| Compound | Symmetry | System | Theory | Remark | Calculated band gap [eV] | experiment |
|---|---|---|---|---|---|---|
| NbCrGe | P-62m | (10-10)-oriented surface, t_film = 17.4 Å | PBEsol | doubtful | 0.00 | - |
| InGaAsP | P3m1 | (11-20)-oriented surface, t_film = 6.2 Å | LDA | - | 1.00 | - |
| barium zinc fluoride | Cmc21 | (110)-oriented surface, t_film = 4.0 Å | PBEsol | - | 4.94 | - |
| beta-strontium disilicide | I41/amd | - | PBEsol | - | 0.00 | SrSi2 (SrSi2 type, P4332): band gap = 0.04 eV (thermal gap from carrier density at 180-300 K, Hall carrier density) |
| Sr2AgO4 | I4/mmm | - | vdW-DF | - | 0.00 | - |
| SnGeSSe | Pmc21 | isolated sheet, 2 ML | GLLB-SC | - | 1.41 | - |
| InAl3O6 | Cm | - | HSE06@PBE | - | 4.81 | - |
| Sc3C2F | P-3m1 | (11-20)-oriented surface, t_film = 6.6 Å | HSE06 | - | 1.44 | - |